Simulation summary

When Al2PSb (space group R3m) is calculated with HSE06@PBE, the calculated E_g is 1.04 eV.
We ran PBE on YSc2N3 (space group C2/m) and found that its volume per atom is 12.6 A^3/atom.